First-principles data

When an O atom (bonded to 3 In and 1 Zn; 3.14 Å from the defect) at interstitial H (charge -1; as H on metal; nearest metals In at 1.9 Å, In at 2.0 Å, Zn at 2.7 Å, Ga at 2.9 Å and In at 3.4 Å) in amorphous oxide with a metal composition of In:Ga:Zn = 3:1:1 is calculated with r²SCAN (remark: such values missed their lab check; a learned potential made the glass; usually not the lowest form at this charge), the ¹⁷O C_Q is -1.65 MHz and the η (EFG) is 0.71.
When mercury on the germanium site in rutile GeO2 (P42/mnm) (charge -2, atom: O with 2 Ge at 1.79 to 1.80 Å and 1 Hg at 2.19 Å, 2.2 Å from the defect) is calculated with r²SCAN, the ground-state Bader charge of O is -1.28 e and the Bader charge difference Δq of O (defective minus pristine crystal) is 0.01 e.
When O diffusion along the coincidence interface of Rh(111) with TiN(001) (coincidence-site match of 16:11 surface cells, θ = 4.3°, TiN strain 2.4%, -0.8%) is calculated with PBEsol (remark: the same calculation in r2SCAN missed its lab check; an idealized interface), the barrier to interstitial diffusion of O along [-101] is 1.46 eV and the barrier to interstitial diffusion of O along [1-21] is 1.46 eV.
We ran r²SCAN+rVV10 on the band of the symmetric Ru-C stretch of CH3 bonded to three Ru (one mode per cell) at the reacting site after the step AlMe3 → AlMe2* + Me* on Ru(0001), with a quarter layer of O in hcp hollows (2×2) (1.0 nm² cell) (remark: such values missed their lab check in r2SCAN+rVV10; the product may have lower forms) and found that its ω_harm is 369 cm⁻¹ and its harmonic frequency with H replaced by D is 348 cm⁻¹.